crystal	symmetry	case	theory	remark	result
Ni7P4Sc3	#12	V_{Ni}⁰ center (site 4 of 4), 28-atom supercell	rMS-RPBEl	-	density of states within about 0.4 eV of the Fermi energy 0.586 states/eV per atom
RuPdGa2	Fm-3m	neutral Pd-on-Ga antisite, 32-atom cell	HSE12s	-	density of states within about 0.4 eV of the Fermi energy 0.246 states/eV per atom
anti-CdI2-type CTa2	-	Zn_{Ta} center, 1 in every 18 substituted	DFT-PBEsol	-	density of states within about 0.4 eV of the Fermi energy 0.347 states/eV per atom
OTi6	#65	(010) facet, film 12.2 angstroms in thickness	DFT-PBEsol	-	vacuum work function 3.58 eV
As2GaIn4Sb3	#44	(100) facet, film 8.9 angstroms in thickness	rVV10	-	computed direct band gap 0.520 eV
AgCr2S4	#141	S_{Cr}⁰ center, 28-atom supercell	PBEsol+DMFT	-	largest long-lived d-shell local moment in the paramagnetic state 3.071 μ_B; largest equal-time local magnetic moment of any d shell 3.307 μ_B
PtSbYb	#216	Yb_{Pt}⁰ center, 24-atom supercell	DFT-PBEsol	-	density of states within about 0.4 eV of the Fermi energy 5.291 states/eV per atom
Rh4Si2Y	#136	Ga_{Si} center, 1 in every 8 substituted	DFT-r2SCAN	-	cell parameter a 7.597 Å; lattice constant c 3.754 Å; mean dopant-site bond length (CN = 6) 2.499 Å; relative change in mean atomic volume 0.639 %
Ag2F7GaMg weberite	-	Cl_{F} center (next to 1 Ga), 1 in every 28 substituted	r2SCAN+D4	-	ΔE_sub 1.63 eV
Co3Pt4W2	#12	(110) facet, film 10.3 angstroms in thickness	DFT-HSE06	doubtful: it includes the strain energy of another functional's geometry	γ_surf 2.68 J/m^2
CrInSe3	#36	-	MS-B86bl	doubtful: it includes the strain energy of another functional's geometry	ΔHf -0.52 eV/atom
Cl2PtTe	-	Te_{Pt}⁰ center in a sheet, 32-atom supercell	DFT-HSE06	-	ionisation energy 7.07 eV
delta′-NTi2	#141	Bi_{Ti} center, 1 in every 20 substituted	r2SCAN-L	-	density of states within about 0.4 eV of the Fermi energy 0.591 states/eV per atom
CrPd6Pt	#123	Ag_{Pt} center, 1 in every 4 substituted	rev-vdW-DF2	-	density of states within about 0.4 eV of the Fermi energy 1.383 states/eV per atom; spin polarisation in the vicinity of the Fermi level 30.36 %; max. atomic spin moment ms 2.786 μ_B
Cu4Y3Zn2	#12	(010) facet, film 4.3 angstroms in thickness	DFT-r2SCAN	-	⟨dNN⟩ 2.561 Å; height difference between the highest and lowest nuclei in the film 2.825 Å; minimum interatomic distance 2.414 Å
N2PbS2	#19	V_{Pb}⁰ center, 40-atom supercell, referenced to the pure elements	DFT (LDA)	doubtful: it includes the strain energy of another functional's geometry	formation energy E_f 2.70 eV
CaCuLaNi	#38	-	DFT-HSE06	doubtful: it includes the strain energy of another functional's geometry	ΔHf -0.17 eV/atom
CaZn6Zr2	#191	V_{Zn}⁰ center, 27-atom supercell	vdW-DF3-opt2	-	density of states within about 0.4 eV of the Fermi energy 0.699 states/eV per atom
Ga4NAs3	Amm2	neutral As vacancy (site 2 of 2), 32-atom cell	r2SCAN+SOC	-	density of states within about 0.4 eV of the Fermi energy 0.093 states/eV per atom
Mo3PtS4Te4	R3m	-	revTPSS	doubtful: it includes the strain energy of another functional's geometry	ΔHf -0.46 eV/atom
LaLuO3	#156	(11-20) facet, film 3.7 angstroms in thickness	DFT-r2SCAN	-	γ_surf 1.06 J/m^2
Cd2Hg2SiGeSe8	C2	-	DFT-r2SCAN	-	energy of mixing ΔE_mix (reference states: CdHgGeSe4 and CdHgSiSe4, both in space group I-4) 0.425 meV atom⁻¹
IrRu2Si3	#123	-	PBEsol+DMFT	-	largest long-lived d-shell local moment in the paramagnetic state 0.089 μ_B; largest equal-time local magnetic moment of any d shell 1.408 μ_B; effective mass enhancement 1.045
FeO6Pd2	#162	ultrathin sheet, thickness of 2 layers	LDA+U	-	computed band gap 0.00 eV